Calculated properties

DFT (LDA) gives TaNbRu2Sb2 (space group No. 115) an energy of mixing ΔE_mix (reference states: TaRuSb and NbRuSb, both in space group F-43m) of -1.056 meV atom⁻¹.